compound  symmetry  system  functional  remark  result  expt.
Ta4FeCo  I422, #97  -  r2SCAN  -  atomic volume 15 Å^3/atom  -
CoNiGa2  P4/mmm, #123  3:3 superlattice  mBEEF  -  DOS within ~0.4 eV of E_F 0.455 states/eV per atom; spin polarization near E_F 5.08 %; largest atomic spin magnetic moment 0.731 Bohr magnetons  -
ordered YAgSi0.5Ge0.5  P-3m1, #164  2:2 superlattice  HISS  doubtful: the k-mesh, or the interpolation on it, may be too coarse  DOS within ~0.4 eV of E_F 0.204 states/eV per atom  -
Ni3Sn  P6_3/mmc, #194  -  r2SCAN  -  formation energy from the elements -0.1 eV/atom  formation enthalpy -24.6 kcal/mol (MgCd3 type, 298 K)